Formula  Space group  System  Method  Remark  Semilocal electron affinity χ = E_vac − E_C [eV]  Semilocal IP [eV]
orthorhombic BeZnAsI  Pna21  (010) surface  r2SCAN+rVV10  about 0.3 eV less on a face of like energy; a learned potential puts a cut that couldn't be used 0.06 J/m² lower  3.22  5.80
monoclinic Cs2Cu2TiGeO6  Cm  (001) surface  r2SCAN+rVV10  a learned potential puts a cut that couldn't be used 0.14 J/m² lower  2.15  4.53